BEEF-vdW predicts that CaO3 [Aea2] has an energy of formation of -1.5 eV/atom.

HSE06 hybrid DFT gives D03 GaFe3 a density of states within about 0.2 eV of the Fermi level of 0.656 states/eV per atom, a spin polarisation near the Fermi level of 28.45 % and a largest spin moment on one atom of 3.273 μB. When it is measured, the ordered moment is 1.5 μB (for Fe, 298 K, site A).

r2SCAN meta-GGA gives ordered Si0.5Ge0.1Sn0.4 [R3m] (at p = 4 GPa) (remark: doubtful: the gap is so narrow that the bands may be crossed or inverted) a calculated smallest direct gap of 0.030 eV.

MACE-MPA-0 (machine-learned potential) gives Ta2BaO6 [P4/mmm] a volume of 15 Å³/atom.

r2SCAN meta-GGA gives NiCo2Ge2 [R3m] (-0.8% uniaxial strain parallel to [11-20]) a lowest optical phonon at the zone centre (negative if imaginary) of 126.2 cm⁻¹.

DFT-LDA predicts that ZrYSb [P4/nmm] has a calculated band gap of 0.0 eV.

r2SCAN+rVV10 predicts that GaZnLa [Ima2] (at the lattice parameters of LaZnAl) has a density of states within about 0.2 eV of the Fermi level of 0.364 states/eV per atom.

OFR2 gives Nb5V3 [P4/mmm] a density of states within about 0.2 eV of the Fermi level of 1.653 states/eV per atom.

HSE06+D3(BJ) gives ordered Al2Se1.5S1.5 [Cm] (-0.5% uniaxial strain parallel to [001]) a calculated band gap of 2.2 eV.

DFT (PBEsol) predicts that ordered Ga0.2Al0.8As0.8Sb0.2 [I-4m2] has a lowest optical phonon at the zone centre (negative if imaginary) of 55.49 cm⁻¹.

TASK predicts that Fr3AtI2Br3Cl3 [Cm] (remark: doubtful) has a mean electron mass of 2.41 m_e.

HSE06 hybrid DFT predicts that h-Al2Ti (remark: without LO-TO splitting) has a top optical phonon of 355 cm-1.